Computed values

compound & symmetry & case & method & remark & result \\
\hline
Mg(H$_{2}$PO$_{4}$)$_{2}$·4H$_{2}$O & P$\bar{1}$ & holes & HSE06 + spin-orbit coupling & The holes are so heavy that they may hop rather than move in bands, which the calculation assumes & Seebeck coefficient at 600 K (doping 1e+18 per cm³) 771 μV/K; Seebeck coefficient at 600 K (doping 1e+19 per cm³) 572 μV/K; Seebeck coefficient at 600 K (doping 1e+20 per cm³) 374 μV/K; Seebeck coefficient at 600 K (doping 1e+21 per cm³) 171 μV/K \\
zirconium ruthenium platinum antimonide (Zr$_{2}$RuPtSb$_{2}$) & I$\bar{4}$2d & holes & HSE06 + spin-orbit coupling & - & Seebeck coefficient at 600 K (doping 1e+18 per cm³) 659 μV/K; Seebeck coefficient at 600 K (doping 1e+19 per cm³) 462 μV/K; Seebeck coefficient at 600 K (doping 1e+20 per cm³) 279 μV/K; Seebeck coefficient at 600 K (doping 1e+21 per cm³) 148 μV/K \\
rubidium-intercalated graphite (RbC$_{8}$) & - & holes & HSE06 + spin-orbit coupling & - & Seebeck coefficient at 600 K (doping 1e+18 per cm³) -11 μV/K; Seebeck coefficient at 600 K (doping 1e+19 per cm³) -11 μV/K; Seebeck coefficient at 600 K (doping 1e+20 per cm³) -11 μV/K; Seebeck coefficient at 600 K (doping 1e+21 per cm³) -12 μV/K \\
Y$_{4}$N$_{2}$Te$_{2}$Se & C2/m & holes & r2SCAN + spin-orbit coupling & The undoped crystal's own electrons and holes change the coefficient by 10 μV/K or more up to 10¹⁸ per cm³ at 600 K and up to 10¹⁹ at 900 K, and the second set's often at heavier doping and lower temperature too. Those values hang on the gap, and on giving electrons and holes the same relaxation time. r2SCAN usually makes a gap too narrow. HSE06 gives these bands a gap of 1.05 eV & Seebeck coefficient at 600 K (doping 1e+18 per cm³) 572 μV/K; Seebeck coefficient at 600 K (doping 1e+19 per cm³) 384 μV/K; Seebeck coefficient at 600 K (doping 1e+20 per cm³) 196 μV/K; Seebeck coefficient at 600 K (doping 1e+21 per cm³) 52 μV/K \\
vacancy-ordered double perovskite cesium tellurium bromide & - & holes & r2SCAN + spin-orbit coupling & - & Seebeck coefficient at 600 K (doping 1e+18 per cm³) 739 μV/K; Seebeck coefficient at 600 K (doping 1e+19 per cm³) 541 μV/K; Seebeck coefficient at 600 K (doping 1e+20 per cm³) 342 μV/K; Seebeck coefficient at 600 K (doping 1e+21 per cm³) 135 μV/K \\
intermetallic K$_{2}$Mg$_{5}$Sn$_{3}$ & I4/mmm & electrons & HSE06 + spin-orbit coupling & - & Seebeck coefficient at 600 K (doping 1e+18 per cm³) -22 μV/K; Seebeck coefficient at 600 K (doping 1e+19 per cm³) -24 μV/K; Seebeck coefficient at 600 K (doping 1e+20 per cm³) -37 μV/K; Seebeck coefficient at 600 K (doping 1e+21 per cm³) -71 μV/K \\
Ag3AsS4 & Pmn21 & holes & HSE06 + spin-orbit coupling & - & Seebeck coefficient at 600 K (doping 1e+18 per cm³) 674 μV/K; Seebeck coefficient at 600 K (doping 1e+19 per cm³) 476 μV/K; Seebeck coefficient at 600 K (doping 1e+20 per cm³) 286 μV/K; Seebeck coefficient at 600 K (doping 1e+21 per cm³) 127 μV/K \\
rock-salt barium oxide & - & electrons & HSE06 + spin-orbit coupling & - & Seebeck coefficient at 600 K (doping 1e+18 per cm³) -602 μV/K; Seebeck coefficient at 600 K (doping 1e+19 per cm³) -405 μV/K; Seebeck coefficient at 600 K (doping 1e+20 per cm³) -214 μV/K; Seebeck coefficient at 600 K (doping 1e+21 per cm³) -69 μV/K \\
arsenic triselenide & P$\bar{1}$ & electrons & r2SCAN + spin-orbit coupling & - & Seebeck coefficient at 600 K (doping 1e+18 per cm³) -608 μV/K; Seebeck coefficient at 600 K (doping 1e+19 per cm³) -410 μV/K; Seebeck coefficient at 600 K (doping 1e+20 per cm³) -218 μV/K; Seebeck coefficient at 600 K (doping 1e+21 per cm³) -59 μV/K \\
La2Mo2O9 & P1 & holes & HSE06 + spin-orbit coupling & The holes are so heavy that they may hop rather than move in bands, which the calculation assumes & Seebeck coefficient at 600 K (doping 1e+18 per cm³) 794 μV/K; Seebeck coefficient at 600 K (doping 1e+19 per cm³) 596 μV/K; Seebeck coefficient at 600 K (doping 1e+20 per cm³) 397 μV/K; Seebeck coefficient at 600 K (doping 1e+21 per cm³) 198 μV/K \\
barium tin oxide (Ba$_{3}$SnO$_{4}$) & Pmn2$_{1}$ & holes & HSE06 + spin-orbit coupling & - & Seebeck coefficient at 600 K (doping 1e+18 per cm³) 624 μV/K; Seebeck coefficient at 600 K (doping 1e+19 per cm³) 427 μV/K; Seebeck coefficient at 600 K (doping 1e+20 per cm³) 236 μV/K; Seebeck coefficient at 600 K (doping 1e+21 per cm³) 87 μV/K \\
potassium thallium oxide (KTlO) & C2/m & electrons & r2SCAN + spin-orbit coupling & - & Seebeck coefficient at 600 K (doping 1e+18 per cm³) -537 μV/K; Seebeck coefficient at 600 K (doping 1e+19 per cm³) -340 μV/K; Seebeck coefficient at 600 K (doping 1e+20 per cm³) -158 μV/K; Seebeck coefficient at 600 K (doping 1e+21 per cm³) -40 μV/K \\
rubidium potassium indium fluoride (Rb$_{2}$KInF$_{6}$) & Fm$\bar{3}$m & electrons & r2SCAN + spin-orbit coupling & - & Seebeck coefficient at 600 K (doping 1e+18 per cm³) -508 μV/K; Seebeck coefficient at 600 K (doping 1e+19 per cm³) -312 μV/K; Seebeck coefficient at 600 K (doping 1e+20 per cm³) -135 μV/K \\
La$_{2}$GeI$_{2}$ & R$\bar{3}$m & holes & r2SCAN + spin-orbit coupling & The undoped crystal's own electrons and holes change the coefficient by 10 μV/K or more up to 10¹⁹ per cm³ at 600 K and up to 10²⁰ at 900 K, and the second set's often at heavier doping and lower temperature too. Those values, of which some even have their sign reversed, hang on the gap, and on giving electrons and holes the same relaxation time. r2SCAN usually makes a gap too narrow. HSE06 gives these bands a gap of 0.60 eV & Seebeck coefficient at 600 K (doping 1e+18 per cm³) -139 μV/K; Seebeck coefficient at 600 K (doping 1e+19 per cm³) 458 μV/K; Seebeck coefficient at 600 K (doping 1e+20 per cm³) 366 μV/K; Seebeck coefficient at 600 K (doping 1e+21 per cm³) 172 μV/K \\
beta-SnSe & Cmcm & holes & r2SCAN + spin-orbit coupling & The undoped crystal's own electrons and holes change the coefficient by 10 μV/K or more up to 10¹⁸ per cm³ at 600 K and up to 10¹⁹ at 900 K, and the second set's often at heavier doping and lower temperature too. Those values hang on the gap, and on giving electrons and holes the same relaxation time. r2SCAN usually makes a gap too narrow. HSE06 gives these bands a gap of 0.45 eV & Seebeck coefficient at 600 K (doping 1e+18 per cm³) 221 μV/K; Seebeck coefficient at 600 K (doping 1e+19 per cm³) 289 μV/K; Seebeck coefficient at 600 K (doping 1e+20 per cm³) 158 μV/K; Seebeck coefficient at 600 K (doping 1e+21 per cm³) 50 μV/K \\
15R-ZnS & R3m & holes & HSE06 + spin-orbit coupling & - & Seebeck coefficient at 600 K (doping 1e+18 per cm³) 652 μV/K; Seebeck coefficient at 600 K (doping 1e+19 per cm³) 454 μV/K; Seebeck coefficient at 600 K (doping 1e+20 per cm³) 263 μV/K; Seebeck coefficient at 600 K (doping 1e+21 per cm³) 108 μV/K \\
ZrTi$_{2}$Ni$_{2}$Pd$_{2}$As$_{4}$ & Pm & electrons & r2SCAN + spin-orbit coupling & The undoped crystal's own electrons and holes change the coefficient by 10 μV/K or more up to 10²¹ per cm³ at 300 K, up to 10²¹ at 600 K and up to 10²¹ at 900 K, and the second set's often at heavier doping and lower temperature too. Those values, of which some even have their sign reversed, hang on the overlap, and on giving electrons and holes the same relaxation time. r2SCAN can close a real gap. HSE06 gives these bands no gap & Seebeck coefficient at 600 K (doping 1e+18 per cm³) 1 μV/K; Seebeck coefficient at 600 K (doping 1e+19 per cm³) 0 μV/K; Seebeck coefficient at 600 K (doping 1e+20 per cm³) -7 μV/K; Seebeck coefficient at 600 K (doping 1e+21 per cm³) -56 μV/K \\
strontium silver vanadium oxide (SrAg$_{2}$V$_{4}$O$_{12}$) & P4/nbm & holes & r2SCAN + spin-orbit coupling & The holes are so heavy that they may hop rather than move in bands, which the calculation assumes & Seebeck coefficient at 600 K (doping 1e+18 per cm³) 783 μV/K; Seebeck coefficient at 600 K (doping 1e+19 per cm³) 585 μV/K; Seebeck coefficient at 600 K (doping 1e+20 per cm³) 387 μV/K; Seebeck coefficient at 600 K (doping 1e+21 per cm³) 187 μV/K \\
TiS2 & P63mc & holes & HSE06 + spin-orbit coupling & - & Seebeck coefficient at 600 K (doping 1e+18 per cm³) 514 μV/K; Seebeck coefficient at 600 K (doping 1e+19 per cm³) 353 μV/K; Seebeck coefficient at 600 K (doping 1e+20 per cm³) 179 μV/K; Seebeck coefficient at 600 K (doping 1e+21 per cm³) 64 μV/K \\
Sr2InTaO6 & C2/m & holes & HSE06 + spin-orbit coupling & - & Seebeck coefficient at 600 K (doping 1e+18 per cm³) 826 μV/K; Seebeck coefficient at 600 K (doping 1e+19 per cm³) 628 μV/K; Seebeck coefficient at 600 K (doping 1e+20 per cm³) 430 μV/K; Seebeck coefficient at 600 K (doping 1e+21 per cm³) 236 μV/K \\
strontium calcium tin telluride (SrCaSn$_{2}$Te$_{4}$) & P2/m & holes & r2SCAN + spin-orbit coupling & - & Seebeck coefficient at 600 K (doping 1e+18 per cm³) 442 μV/K; Seebeck coefficient at 600 K (doping 1e+19 per cm³) 255 μV/K; Seebeck coefficient at 600 K (doping 1e+20 per cm³) 127 μV/K; Seebeck coefficient at 600 K (doping 1e+21 per cm³) 61 μV/K \\
intermetallic ErAgPb & P$\bar{6}$2m & electrons & r2SCAN + spin-orbit coupling & The undoped crystal's own electrons and holes change the coefficient by 10 μV/K or more up to 10²⁰ per cm³ at 300 K, up to 10²¹ at 600 K and up to 10²¹ at 900 K, and the second set's often at heavier doping and lower temperature too. Those values hang on the overlap, and on giving electrons and holes the same relaxation time. r2SCAN can close a real gap. In the DFT code and without spin-orbit coupling, HSE06 gives these bands no gap & Seebeck coefficient at 600 K (doping 1e+18 per cm³) -12 μV/K; Seebeck coefficient at 600 K (doping 1e+19 per cm³) -12 μV/K; Seebeck coefficient at 600 K (doping 1e+20 per cm³) -16 μV/K; Seebeck coefficient at 600 K (doping 1e+21 per cm³) -21 μV/K \\
alpha-BiB3O6 & C2 & holes & r2SCAN + spin-orbit coupling & - & Seebeck coefficient at 600 K (doping 1e+18 per cm³) 723 μV/K; Seebeck coefficient at 600 K (doping 1e+19 per cm³) 525 μV/K; Seebeck coefficient at 600 K (doping 1e+20 per cm³) 327 μV/K; Seebeck coefficient at 600 K (doping 1e+21 per cm³) 143 μV/K \\
Rb2SiS3 & C2/m & holes & r2SCAN + spin-orbit coupling & - & Seebeck coefficient at 600 K (doping 1e+18 per cm³) 767 μV/K; Seebeck coefficient at 600 K (doping 1e+19 per cm³) 569 μV/K; Seebeck coefficient at 600 K (doping 1e+20 per cm³) 371 μV/K; Seebeck coefficient at 600 K (doping 1e+21 per cm³) 177 μV/K \\
copper tin phosphide (Cu$_{4}$SnP$_{10}$) & R3m & holes & r2SCAN + spin-orbit coupling & The undoped crystal's own electrons and holes change the coefficient by 10 μV/K or more up to 10¹⁸ per cm³ at 600 K and up to 10¹⁹ at 900 K, and the second set's often at heavier doping and lower temperature too. Those values, of which some even have their sign reversed, hang on the gap, and on giving electrons and holes the same relaxation time. r2SCAN usually makes a gap too narrow. HSE06 gives these bands a gap of 1.04 eV & Seebeck coefficient at 600 K (doping 1e+18 per cm³) 641 μV/K; Seebeck coefficient at 600 K (doping 1e+19 per cm³) 496 μV/K; Seebeck coefficient at 600 K (doping 1e+20 per cm³) 314 μV/K; Seebeck coefficient at 600 K (doping 1e+21 per cm³) 147 μV/K \\
Li2Sr6Cr2ON8 & P-1 & electrons & r2SCAN + spin-orbit coupling & - & Seebeck coefficient at 600 K (doping 1e+18 per cm³) -714 μV/K; Seebeck coefficient at 600 K (doping 1e+19 per cm³) -516 μV/K; Seebeck coefficient at 600 K (doping 1e+20 per cm³) -320 μV/K; Seebeck coefficient at 600 K (doping 1e+21 per cm³) -141 μV/K \\
gallium aluminum phosphide (Ga$_{3}$AlP$_{4}$) & I$\bar{4}$2m & electrons & HSE06 + spin-orbit coupling & - & Seebeck coefficient at 600 K (doping 1e+18 per cm³) -604 μV/K; Seebeck coefficient at 600 K (doping 1e+19 per cm³) -406 μV/K; Seebeck coefficient at 600 K (doping 1e+20 per cm³) -216 μV/K; Seebeck coefficient at 600 K (doping 1e+21 per cm³) -79 μV/K \\
C$_{2}$H$_{9}$NO$_{6}$P$_{2}$ & P$\bar{1}$ & holes & HSE06 + spin-orbit coupling & - & Seebeck coefficient at 600 K (doping 1e+18 per cm³) 744 μV/K; Seebeck coefficient at 600 K (doping 1e+19 per cm³) 546 μV/K; Seebeck coefficient at 600 K (doping 1e+20 per cm³) 348 μV/K; Seebeck coefficient at 600 K (doping 1e+21 per cm³) 153 μV/K \\
Mg2ZnN2 & C2/m & holes & HSE06 + spin-orbit coupling & - & Seebeck coefficient at 600 K (doping 1e+18 per cm³) 810 μV/K; Seebeck coefficient at 600 K (doping 1e+19 per cm³) 611 μV/K; Seebeck coefficient at 600 K (doping 1e+20 per cm³) 413 μV/K; Seebeck coefficient at 600 K (doping 1e+21 per cm³) 214 μV/K \\
lanthanum silver zinc arsenide (LaAgZnAs$_{2}$) & P3m1 & electrons & HSE06 + spin-orbit coupling & - & Seebeck coefficient at 600 K (doping 1e+18 per cm³) -612 μV/K; Seebeck coefficient at 600 K (doping 1e+19 per cm³) -418 μV/K; Seebeck coefficient at 600 K (doping 1e+20 per cm³) -232 μV/K; Seebeck coefficient at 600 K (doping 1e+21 per cm³) -109 μV/K \\
WMoSe$_{3}$S & P$\bar{6}$m2 & electrons & r2SCAN + spin-orbit coupling & The undoped crystal's own electrons and holes change the coefficient by 10 μV/K or more up to 10¹⁸ per cm³ at 600 K and up to 10¹⁹ at 900 K, and the second set's often at heavier doping and lower temperature too. Those values hang on the gap, and on giving electrons and holes the same relaxation time. r2SCAN usually makes a gap too narrow. HSE06 gives these bands a gap of 0.79 eV & Seebeck coefficient at 600 K (doping 1e+18 per cm³) -478 μV/K; Seebeck coefficient at 600 K (doping 1e+19 per cm³) -307 μV/K; Seebeck coefficient at 600 K (doping 1e+20 per cm³) -118 μV/K; Seebeck coefficient at 600 K (doping 1e+21 per cm³) -68 μV/K \\
RbCa2Nb3O10 & P4/mmm & holes & HSE06 + spin-orbit coupling & - & Seebeck coefficient at 600 K (doping 1e+18 per cm³) 789 μV/K; Seebeck coefficient at 600 K (doping 1e+19 per cm³) 591 μV/K; Seebeck coefficient at 600 K (doping 1e+20 per cm³) 392 μV/K; Seebeck coefficient at 600 K (doping 1e+21 per cm³) 190 μV/K \\